a (110)-oriented monoclinic Co₂Hf₃Si₄ surface [C2/m] (7.1 Å film) was studied in HSE06, where its near-Fermi-level density of states (DOS, window half-width ≈ 0.2 eV) equals 0.428 states/eV per atom.
monoclinic Co₂Ni₃Al₂ [C2/m] was studied in PBEsol, where its near-Fermi-level density of states (DOS, window half-width ≈ 0.2 eV) equals 0.899 states/eV per atom, its degree of spin polarisation around EF equals -39.24 % and its largest atomic spin magnetic moment equals 1.325 μB.